1. PtAuGa2, (110) film, about 9 Å thick (on the ordered crystal's own axes), with Al for the outermost Ga: r2SCAN work function 4.15 eV
2. PdRhLaSi2 (space group No. 119), (100) face, t_film = 8.3 Å: r2SCAN+SOC work function 4.00 eV
3. NiCa2 (space group No. 62), (010) face, t_film = 5.9 Å: r2SCAN work function 2.80 eV
4. Ni2CoMoSi5 (space group No. 119), (100) face, t_film = 5.6 Å: HISS work function 4.73 eV
5. InSn (space group I41/amd), (110) surface, 6.9 Å film: HSE06 work function 4.07 eV
6. CaNi2Cu4 (space group I4/mmm), (100) surface, 9.3 Å film: HSE06 work function 3.98 eV
7. NiMgP (space group No. 129), (100) face, t_film = 5.6 Å: r2SCAN work function 4.21 eV
8. NiCo5Mn6 (space group No. 71), (001) face, t_film = 18.0 Å: r2SCAN+rVV10 work function 4.47 eV